Simulation summary

the reaction Pt(CH3)3Cp(g) + 2 CH3CH2OH(g) → Pt(s) + CpH(g) + 2 CH3CHO(g) + 3 CH4(g) was studied in optB88-vdW//rev-vdW-DF2 (remark: this method missed its lab check, putting depositions too far uphill), where its electronic reaction energy ΔEr equals -1.65 eV, its free energy change of the reaction at 200 °C, 1 bar of each gas equals -3.85 eV, its free energy change of the reaction at 300 °C, 1 bar of each gas equals -4.24 eV and its free energy change of the reaction at 400 °C, 1 bar of each gas equals -4.62 eV.
Within rev-vdW-DF2, the deposition reaction ZrF4 + 2 Si2Cl6 + 6 H2 → ZrSi2 + 2 SiF2 + 12 HCl (solid ZrSi2, all other species gaseous) (remark: this method missed its lab check, putting depositions too far uphill) is found to have an electronic reaction energy ΔEr of 11.25 eV, a free energy change of the reaction at 200 °C, 1 bar of each gas of 7.43 eV, a free energy change of the reaction at 300 °C, 1 bar of each gas of 6.66 eV and a free energy change of the reaction at 400 °C, 1 bar of each gas of 5.90 eV.
Within r2SCAN+rVV10//rev-vdW-DF2, deposition of solid W from gaseous WO2Cl2 and HCOOH by WO2Cl2 + 3 HCOOH → W + 3 CO2 + 2 HCl + 2 H2O, with all other species gaseous (remark: this method missed its lab check, putting depositions too far uphill) is found to have an electronic reaction energy ΔEr of 0.77 eV, a free energy change of the reaction at 200 °C, 1 bar of each gas of -1.15 eV, a free energy change of the reaction at 300 °C, 1 bar of each gas of -1.51 eV and a free energy change of the reaction at 400 °C, 1 bar of each gas of -1.87 eV.
Within r2SCAN+rVV10//rev-vdW-DF2, the reaction MoH2Cp2(g) + 13 O2(g) → Mo(s) + 10 CO2(g) + 6 H2O(g) (remark: this method missed its lab check, putting depositions too far uphill) is found to have an electronic reaction energy ΔEr of -54.51 eV, a free energy change of the reaction at 200 °C, 1 bar of each gas of -55.14 eV, a free energy change of the reaction at 300 °C, 1 bar of each gas of -55.39 eV and a free energy change of the reaction at 400 °C, 1 bar of each gas of -55.63 eV.
the deposition reaction MoO2Cl2 + 5 Si2Cl6 + 2 H2 → MoSi2 + 8 SiCl4 + 2 H2O (solid MoSi2, all other species gaseous) was studied in rev-vdW-DF2 (remark: this method missed its lab check, putting depositions too far uphill), where its electronic reaction energy ΔEr equals -2.82 eV, its free energy change of the reaction at 200 °C, 1 bar of each gas equals -3.50 eV, its free energy change of the reaction at 300 °C, 1 bar of each gas equals -3.67 eV and its free energy change of the reaction at 400 °C, 1 bar of each gas equals -3.83 eV.
Within r2SCAN+rVV10//rev-vdW-DF2, the reaction Ti(N(CH3)2)4(g) + 2 SiH3N(CH3)2(g) → TiSi2(s) + 4 HN(CH3)2(g) + 2 CH3NCH2(g) + 2 H2(g) (remark: this method missed its lab check, putting depositions too far uphill) is found to have an electronic reaction energy ΔEr of 3.01 eV, a free energy change of the reaction at 200 °C, 1 bar of each gas of -0.21 eV, a free energy change of the reaction at 300 °C, 1 bar of each gas of -0.85 eV and a free energy change of the reaction at 400 °C, 1 bar of each gas of -1.50 eV.
Within rev-vdW-DF2, the reaction Ir(CH2CHCH2)(CO)3(g) + 1/4 O2(g) → Ir(s) + CH2CCH2(g) + 3 CO(g) + 1/2 H2O(g) (remark: this method missed its lab check, putting depositions too far uphill) is found to have an electronic reaction energy ΔEr of 2.04 eV, a free energy change of the reaction at 200 °C, 1 bar of each gas of -0.43 eV, a free energy change of the reaction at 300 °C, 1 bar of each gas of -0.90 eV and a free energy change of the reaction at 400 °C, 1 bar of each gas of -1.36 eV.
the reaction Rh(C2H4)2(acac)(g) + 1/2 CH3OH(g) → Rh(s) + Hacac(g) + 2 C2H4(g) + 1/2 HCHO(g) (Hacac: acetylacetone (enol), acac: acetylacetonate) was studied in RPBE//rev-vdW-DF2 (remark: this method missed its lab check, putting depositions too far uphill), where its electronic reaction energy ΔEr equals 0.23 eV, its free energy change of the reaction at 200 °C, 1 bar of each gas equals -1.47 eV, its free energy change of the reaction at 300 °C, 1 bar of each gas equals -1.78 eV and its free energy change of the reaction at 400 °C, 1 bar of each gas equals -2.09 eV.
the reaction 1/2 Al(C2H5)3(g) + 1/2 [Cu(Me-amd)]2(g) → Cu(s) + 1/2 Al(Me-amd)(C2H5)2(g) + 1/2 HMe-amd(g) + 1/2 C2H4(g) (HMe-amd: N,N'-dimethylacetamidine, Me-amd: N,N'-dimethylacetamidinate) was studied in rev-vdW-DF2 (remark: this method missed its lab check, putting depositions too far uphill), where its electronic reaction energy ΔEr equals -0.92 eV, its free energy change of the reaction at 200 °C, 1 bar of each gas equals -1.35 eV, its free energy change of the reaction at 300 °C, 1 bar of each gas equals -1.44 eV and its free energy change of the reaction at 400 °C, 1 bar of each gas equals -1.52 eV.